DFT results

Co8Pd in I4/mmm | r2SCAN+rVV10 | formation energy from the elements 0.01 eV per atom
Mo3CrV4 in Fmmm | SevenNet-0 (machine-learned potential) (remark: doubtful: it relaxed to a cell whose proportions differ from the given one's by over 8%) | formation energy from the elements -0.04 eV per atom
Pt2Au in C2/m | DFT-PBEsol | formation energy from the elements 0.10 eV per atom
Pt2RhTa in P4/mmm | WC (remark: doubtful: it includes the strain energy of another functional's geometry) | formation energy from the elements -0.68 eV per atom